DFT results

crystal & space group & system & functional & remark & optical transition energy (median) [eV] \\
\hline
K6OSeS & P3m1, No. 156 & (1,1) superlattice & CAM-B3LYP & - & 10.15 \\
LaYZn2As2O2 & P21/m, No. 11 & (2,2) superlattice & DD-r2SCANH & - & 4.950 \\
Pb3SnSeSTe2 & Pm, No. 6 & (2,2) superlattice & r2SCAN & doubtful: the cells may differ in a second way, such as a distortion that only some of them made, so their differences needn't come from the stated change & 2.515 \\
Mg2C & Fm-3m & - & TM & - & 4.209 \\
ordered Sc0.5In0.5N & Cmmm, No. 65 & (1,1) superlattice & GW (G0W0@HSE06) & - & 6.953 \\
cubic CaTiO3 & Pm-3m & - & HSE06+BSE & - & 6.047 \\
ordered Si0.5Ge0.5 & P21, No. 4 & (4,4) superlattice & HSEsol & - & 3.158 \\
ordered Ag2SiTe0.5S0.5Se2 & Pmc21, No. 26 & (2,2) superlattice & HSE06 & - & 5.704 \\